DFT results

At the BLYP level, Te(Se)⁰ in Sc₆PTe₃Se₂ (space group C2/m) (36-atom cell) shows a N(E) within ~0.4 eV of EF of 0.500 states/eV per atom.